At the DFT-r2SCAN level, HfCrAl (space group Amm2) shows a calculated bandgap energy of 0.00 eV.

According to DFT-r2SCAN, Sc3TaN4 (space group P2/c) has a calculated bandgap energy of 0.00 eV.